DFT results

Calculations on ScClI2 (space group C2/m, monoclinic) with rVV10 (remark: without LO-TO splitting) yield a highest phonon wavenumber at q = 0 (without LO–TO splitting) of 291 cm^-1. Calculations on the (100) surface of SrCaMgAsSb (space group Cmc21) (9.0 Å film) with HSE06 yield a VBM depth below vacuum of 4.0 eV. With HSE03, we obtain for Pt6Cu5Sb (space group Immm, orthorhombic) an average DOS within approximately ±0.4 eV of the Fermi level of 0.307 states/eV per atom. Calculations on ordered SrTe0.5Se2.5 (space group Cmm2, orthorhombic) with AM05 yield an average electron effective mass of 0.38 m₀. Calculations on BaIrPtS4O2 (space group C2, monoclinic) with SevenNet-0 (machine-learned potential) yield a formation enthalpy of -0.7 eV atom⁻¹. With MACE-MPA-0 (machine-learned potential), we obtain for Ru4CoAl5 (space group P4/mmm, tetragonal) a mean atomic volume of 13 Å³ per atom. With PET-MAD-S 1.6 (machine-learned potential), we obtain for the (11-20) surface of KIrS2 (space group P-3m1, trigonal) (3.7 Å thick film) a surface energy γ of 0.7 J m-2. With HSE06, we obtain for MgSc2SnN4 (space group Pmm2, orthorhombic) a calculated widest DOS gap near the Fermi level E_F of 1.804 eV and a calculated energy separation between the highest filled and lowest empty states of 1.804 eV.